Simulation summary

Zr2BN (space group R-3m) / PBEsol, quasi-harmonic to first order / direction-averaged linear CTE at 300 K from PBEsol: 5.7 ×10⁻⁶ K⁻¹ / average αL (PBEsol, 300–1000 K): 6.9 ×10⁻⁶ K⁻¹ / average Grüneisen parameter at 300 K (PBEsol): 1.40
MgPd6BBi (space group P42/mmc) / PBEsol, quasi-harmonic to first order / direction-averaged linear CTE at 300 K from PBEsol: 11.8 ×10⁻⁶ K⁻¹ / average αL (PBEsol, 300–1000 K): 12.5 ×10⁻⁶ K⁻¹ / average Grüneisen parameter at 300 K (PBEsol): 2.11 / isochoric thermal pressure coefficient at 300 K calculated with the PBEsol functional: 5.38 MPa/K
ZrBeP (space group P63/mmc) / PBEsol, quasi-harmonic to first order / direction-averaged linear CTE at 300 K from PBEsol: 10.3 ×10⁻⁶ K⁻¹ / average αL (PBEsol, 300–1000 K): 11.8 ×10⁻⁶ K⁻¹ / average Grüneisen parameter at 300 K (PBEsol): 1.88 / isochoric thermal pressure coefficient at 300 K calculated with the PBEsol functional: 4.67 MPa/K
Sc7P3 (space group P63mc) / PBEsol, quasi-harmonic to first order / direction-averaged linear CTE at 300 K from PBEsol: 13.7 ×10⁻⁶ K⁻¹ / average αL (PBEsol, 300–1000 K): 14.5 ×10⁻⁶ K⁻¹ / average Grüneisen parameter at 300 K (PBEsol): 1.64 / isochoric thermal pressure coefficient at 300 K calculated with the PBEsol functional: 3.34 MPa/K
BaSmCu2O5 (space group P4/mmm) / PBEsol, quasi-harmonic to first order / direction-averaged linear CTE at 300 K from PBEsol: 12.6 ×10⁻⁶ K⁻¹ / average αL (PBEsol, 300–1000 K): 14.2 ×10⁻⁶ K⁻¹ / average Grüneisen parameter at 300 K (PBEsol): 1.74 / isochoric thermal pressure coefficient at 300 K calculated with the PBEsol functional: 5.03 MPa/K
PaPtIn (space group F-43m) / PBEsol, quasi-harmonic to first order / direction-averaged linear CTE at 300 K from PBEsol: 8.3 ×10⁻⁶ K⁻¹ / average αL (PBEsol, 300–1000 K): 8.7 ×10⁻⁶ K⁻¹ / average Grüneisen parameter at 300 K (PBEsol): 1.84 / isochoric thermal pressure coefficient at 300 K calculated with the PBEsol functional: 3.18 MPa/K
Cu2Al2Si3P7 (space group C2) / PBEsol, quasi-harmonic to first order / direction-averaged linear CTE at 300 K from PBEsol: 3.9 ×10⁻⁶ K⁻¹ / average αL (PBEsol, 300–1000 K): 5.1 ×10⁻⁶ K⁻¹ / average Grüneisen parameter at 300 K (PBEsol): 0.60 / isochoric thermal pressure coefficient at 300 K calculated with the PBEsol functional: 1.14 MPa/K
BeB2C2 (space group P63/mmc) / PBEsol, quasi-harmonic to first order / direction-averaged linear CTE at 300 K from PBEsol: 3.5 ×10⁻⁶ K⁻¹ / average αL (PBEsol, 300–1000 K): 5.9 ×10⁻⁶ K⁻¹ / average Grüneisen parameter at 300 K (PBEsol): 0.72 / isochoric thermal pressure coefficient at 300 K calculated with the PBEsol functional: 1.75 MPa/K
tetragonal YPO4 / PBEsol, quasi-harmonic to first order / direction-averaged linear CTE at 300 K from PBEsol: 4.4 ×10⁻⁶ K⁻¹ / average αL (PBEsol, 300–1000 K): 5.5 ×10⁻⁶ K⁻¹ / average Grüneisen parameter at 300 K (PBEsol): 0.77 / isochoric thermal pressure coefficient at 300 K calculated with the PBEsol functional: 1.79 MPa/K [measured: linear thermal expansion coefficient = 5.4 10⁻⁶/K (xenotime, high-temperature XRD)]
Ca2Pd3PtAs3 (space group Imm2) / PBEsol, quasi-harmonic to first order / direction-averaged linear CTE at 300 K from PBEsol: 8.3 ×10⁻⁶ K⁻¹ / average αL (PBEsol, 300–1000 K): 8.8 ×10⁻⁶ K⁻¹ / average Grüneisen parameter at 300 K (PBEsol): 1.26
BaAu5 (space group P6/mmm) / PBEsol, quasi-harmonic to first order / direction-averaged linear CTE at 300 K from PBEsol: 15.9 ×10⁻⁶ K⁻¹ / average αL (PBEsol, 300–1000 K): 16.2 ×10⁻⁶ K⁻¹ / average Grüneisen parameter at 300 K (PBEsol): 2.44 / isochoric thermal pressure coefficient at 300 K calculated with the PBEsol functional: 4.68 MPa/K
DyIrSi2 (space group Cmcm) / PBEsol, quasi-harmonic to first order / direction-averaged linear CTE at 300 K from PBEsol: 7.7 ×10⁻⁶ K⁻¹ / average αL (PBEsol, 300–1000 K): 8.3 ×10⁻⁶ K⁻¹ / average Grüneisen parameter at 300 K (PBEsol): 1.49 / isochoric thermal pressure coefficient at 300 K calculated with the PBEsol functional: 3.23 MPa/K
Ni3InAs (space group P-6m2) / PBEsol, quasi-harmonic to first order / direction-averaged linear CTE at 300 K from PBEsol: 14.5 ×10⁻⁶ K⁻¹ / average αL (PBEsol, 300–1000 K): 15.3 ×10⁻⁶ K⁻¹ / average Grüneisen parameter at 300 K (PBEsol): 2.25 / isochoric thermal pressure coefficient at 300 K calculated with the PBEsol functional: 6.42 MPa/K
YbPdTl (space group P-62m) / PBEsol, quasi-harmonic to first order / direction-averaged linear CTE at 300 K from PBEsol: 15.3 ×10⁻⁶ K⁻¹ / average αL (PBEsol, 300–1000 K): 15.6 ×10⁻⁶ K⁻¹ / average Grüneisen parameter at 300 K (PBEsol): 1.76
LaAlSi (space group I41md) / PBEsol, quasi-harmonic to first order / direction-averaged linear CTE at 300 K from PBEsol: 10.0 ×10⁻⁶ K⁻¹ / average αL (PBEsol, 300–1000 K): 10.9 ×10⁻⁶ K⁻¹ / average Grüneisen parameter at 300 K (PBEsol): 1.46
LaB2C4 (space group Cmmm) / PBEsol, quasi-harmonic to first order / direction-averaged linear CTE at 300 K from PBEsol: 4.1 ×10⁻⁶ K⁻¹ / average αL (PBEsol, 300–1000 K): 5.3 ×10⁻⁶ K⁻¹ / average Grüneisen parameter at 300 K (PBEsol): 0.82 / isochoric thermal pressure coefficient at 300 K calculated with the PBEsol functional: 1.52 MPa/K